Computed values

[DFT (PBEsol)] Cr5Fe [Cmmm]: Debye temperature (elastic) = 588.8 K
[DFT (PBEsol)] Hf3Zr2In3 [Immm]: Debye temperature (elastic) = 256.2 K
[DFT (PBEsol)] Li3PSe4 [I-42m]: Debye temperature (elastic) = 185.9 K
[DFT (PBEsol)] CrCu2 [I4/mmm] (remark: not the ground state; doubtful): Debye temperature (elastic) = 401.1 K